{"formula": "unsupported 6-cation-layer HfO2 (100) slab cleaved from the antipolar Pbca phase", "case": "indexed with a = 10.0 Å, b = 5.2 Å, c = 5.0 Å, O adatoms in a peroxo configuration, 1 per 26 Å² cell on each face", "xc": "r2SCAN+rVV10", "remark": "not checked against measurements", "average bond distance in metal layer 1 counting inward from the surface (mean of top and bottom) [angstrom]": 2.117, "average bond distance in metal layer 2 counting inward from the surface (mean of top and bottom) [angstrom]": 2.108, "average bond distance in metal layer 3 counting inward from the surface (mean of top and bottom) [angstrom]": 2.131}
{"formula": "unsupported (101) nanosheet comprising 5 cationic layers of t-Hf0.5Zr0.5O2 (P42/nmc)", "case": "indexed on a 3.6 × 3.6 × 5.2 Å cell, Hf and Zr in alternate planes, in-plane lattice relaxed, with areas as cut, bare", "xc": "r2SCAN+rVV10", "remark": "not checked against measurements", "mean bond length in cation plane 1 from the higher-E_vac surface [angstrom]": 2.159, "mean bond length in cation plane 2 from the higher-E_vac surface [angstrom]": 2.147, "mean bond length in cation plane 3 from the higher-E_vac surface [angstrom]": 2.144, "mean bond length in cation plane 4 from the higher-E_vac surface [angstrom]": 2.150, "mean bond length in cation plane 5 from the higher-E_vac surface [angstrom]": 2.160}
{"formula": "freestanding (110)-oriented cubic fluorite CeO2 (Fm-3m) film 8 cation layers thick", "case": "exchange of one O for 2 F on both faces, 2 per face per 42 Å² cell", "xc": "r2SCAN+rVV10", "remark": "not checked against measurements", "average bond distance in metal layer 1 counting inward from the surface (mean of top and bottom) [angstrom]": 2.236, "average bond distance in metal layer 2 counting inward from the surface (mean of top and bottom) [angstrom]": 2.337, "average bond distance in metal layer 3 counting inward from the surface (mean of top and bottom) [angstrom]": 2.351, "average bond distance in metal layer 4 counting inward from the surface (mean of top and bottom) [angstrom]": 2.350}
{"formula": "unsupported (100) nanosheet comprising 12 cationic layers of t-ZrO2 (P42/nmc)", "case": "indices in the a, b, c = 3.6, 3.6, 5.2 Å setting, adsorbate-free", "xc": "r2SCAN+rVV10", "remark": "not checked against measurements", "average bond distance in metal layer 1 counting inward from the surface (mean of top and bottom) [angstrom]": 2.115, "average bond distance in metal layer 2 counting inward from the surface (mean of top and bottom) [angstrom]": 2.146, "average bond distance in metal layer 3 counting inward from the surface (mean of top and bottom) [angstrom]": 2.118, "average bond distance in metal layer 4 counting inward from the surface (mean of top and bottom) [angstrom]": 2.149, "average bond distance in metal layer 5 counting inward from the surface (mean of top and bottom) [angstrom]": 2.138, "average bond distance in metal layer 6 counting inward from the surface (mean of top and bottom) [angstrom]": 2.150}
{"formula": "unsupported ultrathin film of alpha-phase Al2O3 (corundum, R-3c) consisting of 8 cation layers parallel to (0001)", "case": "planes indexed using lattice constants 4.8, 4.8, 13.0 Å, after adsorption of 1 HF on each face of the 20 Å² cell", "xc": "r2SCAN+rVV10", "remark": "not checked against measurements", "average bond distance in metal layer 1 counting inward from the surface (mean of top and bottom) [angstrom]": 1.810, "average bond distance in metal layer 2 counting inward from the surface (mean of top and bottom) [angstrom]": 1.899, "average bond distance in metal layer 3 counting inward from the surface (mean of top and bottom) [angstrom]": 1.899, "average bond distance in metal layer 4 counting inward from the surface (mean of top and bottom) [angstrom]": 1.898}
{"formula": "isolated slab of 6 cation layers cleaved from bulk rutile TiO2 (P42/mnm) along the (101) plane", "case": "2×1 lateral supercell (A = 50 Å²), top and bottom surfaces each carrying 1 H2O", "xc": "r2SCAN+rVV10", "remark": "not checked against measurements", "average bond distance in metal layer 1 counting inward from the surface (mean of top and bottom) [angstrom]": 1.888, "average bond distance in metal layer 2 counting inward from the surface (mean of top and bottom) [angstrom]": 1.940, "average bond distance in metal layer 3 counting inward from the surface (mean of top and bottom) [angstrom]": 1.951}
{"formula": "unsupported ultrathin film of alpha-phase Ga2O3 (corundum, R-3c) consisting of 6 cation layers parallel to (10-10)", "case": "indices in the a, b, c = 5.0, 5.0, 13.4 Å setting, adsorbate-free", "xc": "r2SCAN+rVV10", "remark": "not checked against measurements", "average bond distance in metal layer 1 counting inward from the surface (mean of top and bottom) [angstrom]": 1.860, "average bond distance in metal layer 2 counting inward from the surface (mean of top and bottom) [angstrom]": 1.991, "average bond distance in metal layer 3 counting inward from the surface (mean of top and bottom) [angstrom]": 1.968}
{"formula": "a free-standing (10-10) film of 6 cation layers cut from wurtzite (P63mc) ZnO", "case": "2×1 cell, with 1 × (3 O replaced by 2 N) on each face per 34 Å² cell", "xc": "r2SCAN+rVV10", "remark": "not checked against measurements", "average bond distance in metal layer 1 counting inward from the surface (mean of top and bottom) [angstrom]": 1.879, "average bond distance in metal layer 2 counting inward from the surface (mean of top and bottom) [angstrom]": 1.982, "average bond distance in metal layer 3 counting inward from the surface (mean of top and bottom) [angstrom]": 1.969}